Calculated properties

| compound | space group | case | functional | remark | result |
|---|---|---|---|---|---|
| clean (110) face of GaAs | - | reaction Si2H6(g) → SiH3* + SiH3* (dissociative adsorption; SiH3 goes to the Ga atom and SiH3 to the As atom) at two top atoms that face each other across a trough (bare Ga and bare As), 1.35 nm² cell | transition-state theory on rev-vdW-DF2//r2SCAN+rVV10 | r2SCAN+rVV10 missed its lab check on barriers | common logarithm of the barrier-crossing frequency per free site, in s⁻¹, from the gas at 1 Torr and 400 °C -6.9; common logarithm of the barrier-crossing frequency per free site, in s⁻¹, from the gas at 1 Torr and 550 °C -5.4; common logarithm of the barrier-crossing frequency per free site, in s⁻¹, from the gas at 1 Torr and 700 °C -4.2; log10 of the rate coefficient in s⁻¹ for crossing the barrier out of the adsorbed state at 400 °C 0.5; log10 of the rate coefficient in s⁻¹ for crossing the barrier out of the adsorbed state at 550 °C 2.6; log10 of the rate coefficient in s⁻¹ for crossing the barrier out of the adsorbed state at 700 °C 4.1 |
| SiO<sub>2</sub> on strained Si<sub>0.75</sub>Ge<sub>0.25</sub>(110) lattice-matched in plane to Si | - | O atom (bonded to 2 Si at 1.59 to 1.72 Å with an angle of 133°; 2.3 Å from the defect's centre; 1.2 Å into the amorphous SiO2 from the interface) at interstitial H (charge -1; 0.1 Å into the Si0.75Ge0.25 from the interface) in a stack | r2SCAN ΔSCF on HSE06 geometries | atoms' shifts narrowly missed their lab check; one small model of the interface | ΔBE(O 1s) vs. the interior mean of defect-free amorphous SiO<sub>2</sub> -2.30 eV |
| tetragonal Zn<sub>2</sub>SnO<sub>4</sub> (dizinc stannate) | P4<sub>1</sub>22, No. 91 | fluorine interstitial defect | DD-RSH-CAM | - | shortest F–Zn bond length, q = -1 1.89 Å |
| cubic Ni<sub>3</sub>Al (trinickel aluminide) | Pm-3m, No. 221 | Ni randomly substituted for Al, 2.9 per 100 lattice sites, or 12% of the Al sites, begun with parallel moments | DFT-PBEsol | - | typical Al–Al nearest-neighbor distance 3.50 Å; typical shortest Al–Ni distance for each Al atom 2.48 Å; typical Ni–Ni nearest-neighbor distance 2.48 Å |
| elementary step Mo(NH2)(CO)4* → Mo(CO)4* + NH2* on the Mo/N termination of β-Mo2N(001) | - | - | harmonic transition-state theory on r2SCAN+rVV10//rev-vdW-DF2 | the same calculation in rev-vdW-DF2 missed its lab check on barriers; a ligand is bound by another atom than usual | log10 k<sub>fwd</sub> (s⁻¹) at 200 °C 4.3; log10 k<sub>fwd</sub> (s⁻¹) at 300 °C 5.9; log10 k<sub>fwd</sub> (s⁻¹) at 400 °C 7.1 |
| Si<sub>2</sub>Cl<sub>6</sub> on the Si/Ti-terminated C54 TiSi<sub>2</sub>(131) surface (a < b < c setting) | - | - | optB88-vdW//rev-vdW-DF2 | the same calculation in rev-vdW-DF2 missed its lab check | E<sub>ads</sub> (negative if bound) -1.30 eV; E<sub>f</sub> [HCl(g)/SiH<sub>4</sub>(g)/H<sub>2</sub>(g) reference] -6.21 eV |
| m-ZrO<sub>2</sub>(-111) fluorinated to 18.0 F per nm² | - | reaction Zr* + 4 F* + 2 CH3CN(g) → Zr vacancy + ZrF4(CH3CN)2(g) at a top Zr atom (originally bonded to 6 F; already out on the surface, 6.4 Å from its lattice site), in a rebuilt form of the surface, 1.33 nm² cell | rev-vdW-DF2//r2SCAN+rVV10 | not checked against measurements; the surface has many rebuilt forms, and lower ones may exist; the surface is metastable, as it has a lower form | overall reaction energy, normalized per atom removed 0.89 eV |
| Re(0001) (clean surface) | - | ordered monolayer of the thiol C10H5F17S (R-SH → RS* + ½ H2, R = 1H,1H,2H,2H-perfluorodecyl) | optB88-vdW on rev-vdW-DF2 geometries | this kind of calculation missed its lab check | most favourable monolayer density in terms of energy per molecule (of 2.54, 3.05 and 3.81) 3.05 molecules/nm² |
| W (wolfram) | Im-3m, No. 229 | ordered alloy formed by replacing 1 out of every 16 W atoms with Ge, neutral W15Ge cell of symmetry Pm-3m, in tension along [100], other stresses relaxed | DFT-r2SCAN | - | transverse strain ε<sub>⊥</sub> orthogonal to [010] and the load under an applied tensile strain of 1% -0.3 %; transverse strain ε<sub>⊥</sub> orthogonal to [010] and the load under an applied tensile strain of 2.5% -0.7 %; transverse strain ε<sub>⊥</sub> orthogonal to [010] and the load under an applied tensile strain of 5% -1.5 %; transverse strain ε<sub>⊥</sub> orthogonal to [010] and the load under an applied tensile strain of 7.5% -2.2 %; transverse strain ε<sub>⊥</sub> orthogonal to [010] and the load under an applied tensile strain of 10% -3.0 %; transverse strain ε<sub>⊥</sub> orthogonal to [010] and the load under an applied tensile strain of 12.5% -3.9 % |
| amorphous ternary oxide containing indium and gallium in a mole ratio of 2 to 1 | - | O atom (bonded to 2 In and 2 Ga at 1.89 to 2.31 Å), defect-free, quenched sample 6 | LAK on r2SCAN geometries | such values missed their lab check; a learned potential made the glass | nuclear quadrupole coupling constant C_Q of ¹⁷O 2.31 MHz |
| reactant-side complex (gas-phase ligand exchange, Pt(CH<sub>3</sub>)<sub>2</sub>F<sub>4</sub> + Al(CH<sub>3</sub>)<sub>3</sub> → Pt(CH<sub>3</sub>)<sub>3</sub>F<sub>3</sub> + Al(CH<sub>3</sub>)<sub>2</sub>F) | - | singlet | ωB97X-D3(BJ) | - | ΔS(298 K, 1 bar) relative to separated reactants -187.4 J/(mol K); Hirshfeld charge of the first reactant fragment 0.31 e |
| 3C-SiC | F-43m | Ru on Si's site, 3C polytype, charge +1, spin 1/2, about D2d symmetry, nucleus: Si with 4 C at 1.88 to 1.89 Å, 5.35 Å from the atom with the most spin, mean of 4 alike | DFT-HSE06 | the isotropic part lacks core polarization | ²⁹Si isotropic hyperfine coupling constant -1.07 MHz; ²⁹Si anisotropic hyperfine parameter b (with A∥ = a + 2b) -0.26 MHz |
| vacancy-compensated, anion-doped Pca2₁ ZrO<sub>2</sub> with C on 1.56% of anion sites and 1.56% of O sites empty | - | stress-free, Zr32CO62 cell, uniform polarization reversal through the tetragonal structure | HSE06 on r2SCAN+rVV10 geometries | not checked against measurements | ferroelectric switching barrier 18.0 meV per formula unit |
| bilayer of MoSiGeN4 (N-Si-N-Mo-N-Ge-N from the bottom) on MoSiGeN4 (N-Ge-N-Mo-N-Si-N from the bottom) in AbBcBbA AbBcBbA stacking | - | sites lettered from the bottom, anions in capitals | DFT (LDA) | not checked against measurements | total energy relative to AbBcBbA BcCaCcB stacking 47.29 meV per unit cell; vdW gap d<sub>vdW</sub> (atomic plane to atomic plane) 3.656 Å |
| C diffusion along the coincidence interface of Rh(111) with bcc Ta(110) | - | matched at 6:5 surface cells, rotated by 19.5°, Ta strained by -0.4% and -2.4% | DFT-r2SCAN | this method missed its lab check; an idealized interface; the defect probably lies lower away from the interface | interstitial C migration energy along [-101] 0.90 eV; interstitial C migration energy along [1-21] 0.90 eV |
| wurtzite gallium mononitride | - | silicon substitutional on gallium neighboring a manganese substitutional on gallium, charge +1, Cs symmetry, local vibrational mode: the 8th highest of 8, in a phonon gap | DFT-r2SCAN | - | angle between the c axis and the displacement of the defect Si atom 57 ° |
| Si_Hf near the a-HfO<sub>2</sub>/a-In<sub>3</sub>GaZn<sub>2</sub>O<sub>8</sub> interface | - | 6.2 Å into the amorphous HfO2 from interface 1, at a site bonded to 6 O | DFT-HSE06 | one site in one model; shallow levels aren't counted | Fermi-level-independent charge state in the band gap of amorphous In<sub>3</sub>GaZn<sub>2</sub>O<sub>8</sub> 0.00 e |
| the reaction Ir(MeCp)(cod)* → Ir(cyclo[CCH2CH2CHCHCH2CH2CH])(MeCp)* + H* on Ir(211) precovered with 1.1 (MeCp) per nm² | - | 1.82 nm² cell, cod: 1,5-cyclooctadiene | harmonic transition-state theory on RPBE//rev-vdW-DF2 | may be too fast, as any rise to the separated fragments isn't counted | log10 of the reactive uptake coefficient at 300 °C, excluding site blocking by the layer -7.9 |
| (0001) surface of AlN with three fluorine atoms for every four outermost aluminum atoms | - | Si atom (in ClH2Si; bonded to 2 H and Cl, and to F of the surface) of reacted SiH2Cl2 (split into ClH2Si (on Al and F) and Cl (on Al)), coverage 1.00 per nm² | r2SCAN on r2SCAN+rVV10 geometries | the slab has an unscreened polarization field; other products may be lower | initial-state Bader charge of Si (no core hole) 2.81 e; net Bader charge of the core-ionized silicon atom, core-hole charge included 2.18 e; adsorbate Bader electron gain in the core-hole state (overstates charge transfer) 0.25 |
| sapphire (aluminum(III) oxide) | - | mercury substitutional on aluminum, charge 0, spin 1/2, about C1 symmetry, nucleus: O with 3 Al at 1.83 to 1.98 Å and 1 Hg at 2.05 Å, 4.13 Å from the atom with the most spin | r2SCAN on HSE06 geometries | - | ¹⁷O quadrupole coupling constant -5.14 MHz; atomic spin population (Voronoi partitioning) 0.201 electrons |
| (0001)-oriented beta-Si<sub>3</sub>N<sub>4</sub> with surface concentrations of 6.0 NH<sub>2</sub>/nm2 and 6.0 NH/nm2 | - | reaction Ga-N-H* + AlCl3 → Ga-N-AlCl2* + HCl (next cycle's ligand exchange; following N-H* + GaMe3 → N-GaMe2* + CH4 and then N-GaMe2* + NH3 → N-GaMe(NH2)* + CH4 and then N-GaMe(NH2)* + NH3 → N-Ga(NH2)2* + CH4; the grafted Ga is bonded to one N and one NH2 of the surface), 1.50 nm² cell | HSE06-D3(BJ)//r2SCAN+rVV10 | not checked against measurements | pre-reaction adsorption energy (negative = energetically favorable) -2.97 eV; net energy change from isolated reactants to isolated products at the most favorable site examined -1.07 eV |
| W diffusion along the coincidence interface of Ru(0001) with Si-terminated 3C-SiC(111) | - | matched at 4:3 surface cells, rotated by 30°, SiC strained by 1.4% and 1.4% | DFT-r2SCAN | this method missed its lab check; an idealized interface | relative energy of substitutional W, referenced to the most stable W state there 0.00 eV; relative energy of the substitutional W–vacancy pair on Ru sites, referenced to the most stable W state there 2.03 eV |
| CoH(PF<sub>3</sub>)<sub>4</sub>* + H* → Co(PF<sub>3</sub>)<sub>4</sub>* + H<sub>2</sub>* on Co/Si-terminated CoSi(100) with 10.2 H/nm² precoverage | - | 1.56 nm² cell | rev-vdW-DF2 | this method missed its lab check on clean surfaces' barriers; the clean surface's cell may differ in width | ΔE<sub>a</sub>,app (covered − clean), with gas-phase reference states 0.55 eV |
| a-Ga<sub>2</sub>O<sub>3</sub> | - | Ga atom (bonded to 4 O; 3.31 Å from the defect) at interstitial H (charge +1; as a hydroxyl; nearest metals Ga at 2.3 Å, Ga at 2.3 Å, Ga at 2.5 Å, Ga at 2.5 Å and Ga at 3.1 Å) | DFT-r2SCAN | such values missed their lab check; a learned potential made the glass | ⁷¹Ga NMR quadrupolar coupling parameter C_Q 14.7 MHz; EFG asymmetry parameter η 0.65 |
| Ge (Fd-3m) with O on 3.12% of the Ge sites (1.4×10²¹ cm⁻³) | - | periodic array of neutral dopants, at the undoped r2SCAN lattice, site symmetry mm2, no spin-orbit coupling, conduction band edge taken at L | LAK on r2SCAN geometries | not checked against measurements; the host is distorted throughout the cell; another form is close in energy, and other methods may prefer it; its carriers are neither clearly free nor bound | height of the zone-center valley above the bottom of the conduction band in the pure host 0.032 eV; undoped-host conduction valley offset from the CBM at 0.81 along Γ→X 0.301 eV; doping-induced shift of the conduction band valley at 0.81 of the way from Γ to X relative to the band edge -0.233 eV |
| silver (100) surface, bare before adsorption, with 24.1 × 10¹⁴ F atoms/cm² adsorbed | - | reaction HF(g) → F(surface) + 1/2 H2(g), 1.33 nm² cell | r2SCAN+rVV10 | this method missed its lab check; a rebuilt layer, which a real surface needn't reach | mean ΔE<sub>rxn</sub> from zero up to this coverage 0.17 eV |
| SiO<sub>2</sub> layer on the 4H-SiC(11-20) surface | - | Si atom (bonded to 2 O at 1.65 to 1.66 Å, 1 C at 1.89 Å and 1 Si at 2.33 Å; 1.6 Å from the defect's centre; 0.7 Å into the amorphous SiO2 from the interface) at an O vacancy (charge 0; 2.0 Å into the amorphous SiO2 from the interface) in a stack | PBEsol ΔSCF on HSE06 geometries | atoms' shifts narrowly missed their lab check; one small model of the interface; the frozen core made Si's shifts 12% too large in test molecules | Si 2p chemical shift relative to the same atom in the absence of the defect -0.73 eV; initial-state Si 2p binding energy shift relative to the same atom in the defect-free structure -0.30 eV; final-state component of the Si 2p CLS vs. the same atom in the defect-free cell -0.43 eV |
| amorphous In-Ga-Zn oxide (In:Ga:Zn = 2:3:1) | - | Ga atom (bonded to 5 O; 3.76 Å from the defect) at an O vacancy (charge +2; the missing O was bonded to 1 In and 2 Ga; nearest metals Ga at 1.9 Å, Ga at 2.3 Å, In at 2.5 Å, In at 3.0 Å and Ga at 3.2 Å) | LAK on r2SCAN geometries | such values missed their lab check; a learned potential made the glass | ⁷¹Ga NMR quadrupolar coupling parameter C_Q 9.3 MHz |
| inward transport of hydrogen atoms at the (100)-oriented rhodium surface | - | the most weakly bound atom of an adsorbed layer of 10.4 H atoms/nm² (6 per cell), with the others left on the surface, from its most stable site up to 2.15 Å deep to that 2.15 to 4.3 Å deep | RPBE on rescaled rev-vdW-DF2 geometries | not checked against measurements; the saddle leads to a state with another adatom moved | overall electronic energy barrier (w/o ZPVE) 0.33 eV |
| alpha-quartz silicon(IV) oxide | - | hydrogen interstitial defect neighboring a phosphorus substitutional on silicon, net spin 1 μB at charge +1 and 0 μB at charge 0, in a metastable form at charge +1 | DD-r2SCAN | one charge is never the lowest (negative U); other motions may carry the capture; one vibration describes it poorly; such barriers missed their lab check, and real ones can be far lower | Marcus-theory energy barrier to electron capture, initial charge +1 0.48 eV |
| thermal ALD of ZrSi2 on Si-terminated ZrSi2(021) (axes c < a < b) from ZrCpCl3, then Si3H8 | - | doses: 10 Pa for 2 s then 100 Pa for 10 s, with 5 s purges | a mean-field microkinetic model on optB88-vdW//rev-vdW-DF2 (worse than guessing on published processes) | this model missed its lab check; the model has no sink for the precursor's carbon, so any that stays limits growth; no growth of ZrSi2, with solid C favoured; that may be false, as this functional puts deposition too far uphill | net growth per cycle (GPC) of Si at 400 °C 0.00 atoms/nm²; net growth per cycle (GPC) of Zr at 400 °C 0.00 atoms/nm² |
| gaseous WF4(NH2) | - | name: amidotetrafluorotungsten | binary-encounter-Bethe (BEB) theory on G0W0 levels//ωB97X-D3(BJ) | not checked against measurements | Maxwellian electron-impact ionization rate coefficient at T<sub>e</sub> = 2 eV 1.3e-16 m³/s; Maxwellian electron-impact ionization rate coefficient at T<sub>e</sub> = 3 eV 1.1e-15 m³/s; Maxwellian electron-impact ionization rate coefficient at T<sub>e</sub> = 5 eV 9.1e-15 m³/s; Maxwellian electron-impact ionization rate coefficient at T<sub>e</sub> = 10 eV 5.9e-14 m³/s |